First-principles data

NiSnSb2 (#71) was studied in r²SCAN, where its B_0 equals 79 GPa.